Simulation summary

C$_{6}$H$_{2}$F$_{4}$O$_{2}$ (P2$_{1}$/c), +2% equibiaxial strain in (010)
functional: rVV10
lowest optical-branch frequency at the BZ center (negative for an imaginary mode): 46.92 cm^-1

CoCuAl2 (Imm2)
functional: MACE-MPA-0 (machine-learned potential)
lowest optical-branch frequency at the BZ center (negative for an imaginary mode): 123.2 cm^-1

Pb4Sn2Se5Te (P3m1)
functional: PET-OMAD-S (machine-learned potential)
lowest optical-branch frequency at the BZ center (negative for an imaginary mode): 25.02 cm^-1

Fe$_{2}$GaSi (P4/mmm)
functional: DFT (PBEsol)
lowest optical-branch frequency at the BZ center (negative for an imaginary mode): 180.3 cm^-1

Ti5Co4Cu (P4/mmm)
functional: SevenNet-0 (machine-learned potential)
lowest optical-branch frequency at the BZ center (negative for an imaginary mode): 53.04 cm^-1

AlNb$_{3}$ (Immm)
functional: MACE-MPA-0 (machine-learned potential)
lowest optical-branch frequency at the BZ center (negative for an imaginary mode): 103.9 cm^-1

Ti$_{2}$CrZn (P4/mmm)
functional: HSE06 hybrid DFT
lowest optical-branch frequency at the BZ center (negative for an imaginary mode): 54.50 cm^-1

ThCr2Si2-type BaCu$_{2}$S$_{2}$, uniaxially strained by -0.75% along [110]
functional: PET-MAD-S 1.6 (machine-learned potential)
lowest optical-branch frequency at the BZ center (negative for an imaginary mode): 75.70 cm^-1

MoPt$_{12}$ (Im$\bar{3}$)
functional: PET-OMat-S (machine-learned potential)
lowest optical-branch frequency at the BZ center (negative for an imaginary mode): 51.90 cm^-1

CaRh$_{2}$ (Fd$\bar{3}$m)
functional: r2SCAN meta-GGA
lowest optical-branch frequency at the BZ center (negative for an imaginary mode): 94.47 cm^-1

ordered InTe$_{0.5}$Se$_{0.5}$ (P3m1)
functional: rev-vdW-DF2
lowest optical-branch frequency at the BZ center (negative for an imaginary mode): 20.53 cm^-1

PdTl$_{2}$F$_{6}$ (P$\bar{3}$m1)
functional: DFT (PBEsol)
lowest optical-branch frequency at the BZ center (negative for an imaginary mode): 37.90 cm^-1